DFT results

Formula	Space group	System	Method	Remark	Substitutional energy [eV]
KBiTe₂	No. 166	P_Te defect, 1-in-14 doping, with -0.8% equibiaxial strain parallel to (0001)	DFT (PBE)	-	1.89
GeAsSe	-	Al_Ge defect (site 2 of 2) in a sheet, substituted fraction x = 1/8	MACE-MPA-0 (machine-learned potential)	-	-0.98
FeCu₄Al₅	No. 123	Co_Fe defect, substituted fraction x = 1/4	DFT (r2SCAN)	-	-0.57
MgCd₂Zn₃O₆	No. 156	Cu_Zn defect (site 2 of 3), substituted fraction x = 1/9	DFT (PBE)	-	2.46
TiMoSe₂Te₂	No. 187	Br_Se defect, at a (0001) biaxial strain of -0.8% (ordered structure's axes), site fraction 1/8	PET-MAD-S 1.6 (machine-learned potential)	doubtful: it includes the strain energy of another functional's geometry	0.76
In₂GaSb₃	No. 156	Mg_Ga defect, substituted fraction x = 1/4	DFT (PBEsol)	-	0.00
Cu₃Pt	No. 221	Mn_Cu defect, substituted fraction x = 1/24	DFT (PBEsol)	-	-0.16
AlB2-type zirconium boride	-	Cl_B defect, substituted fraction x = 1/16	DFT (r2SCAN)	-	7.10
Cd₂SnS₂Se	No. 107	Ga_Sn defect, substituted fraction x = 1/5	DFT (PBEsol)	-	-0.13
In6P5Sb	P1	Si substituting for P (site 4 of 5), 1 in 15	DFT (PBEsol)	-	1.42
B2 TiOs	-	Au_Os defect, substituted fraction x = 1/16	DFT (PBE)	doubtful: it includes the strain energy of another functional's geometry	1.62
HfZr2TiN4	P2/m	Mo substituting for Zr (site 2 of 2), 1 in 8	DFT (r2SCAN)	-	2.93
TaMo3S8	P-6m2	Re substituting for Mo (site 1 of 2), 1 in 9	PBE+D3(BJ)	-	1.50
orthorhombic ZnSb	Pbca	Ge substituting for Sb, 1 in 16	r2SCAN+D3(BJ)-ATM	doubtful: it includes the strain energy of another functional's geometry	0.78
B2 YZn	No. 221	Cu_Zn defect, substituted fraction x = 1/16	DFT (PBEsol)	-	0.31
scheelite-type calcium selenate	-	F_O defect, substituted fraction x = 1/16	SevenNet-0+D3(BJ) (machine-learned potential)	-	-0.93